First-principles data

According to r²SCAN+U, CaW(PO₄)₂ (C2/m) (remark: has imaginary modes; without LO-TO splitting) has a highest zone-center phonon of 1216 cm⁻¹.
According to r²SCAN+rVV10, KEuPS₄ (Pnma) (remark: has imaginary modes; without LO-TO splitting) has a highest zone-center phonon of 579 cm⁻¹.
According to r²SCAN+rVV10, Cd2SnGeAs4 (I-4) (remark: without LO-TO splitting) has a highest zone-center phonon of 257 cm⁻¹.
According to r²SCAN+U, TaVO₄ (P2/c) (remark: without LO-TO splitting) has a highest zone-center phonon of 828 cm⁻¹.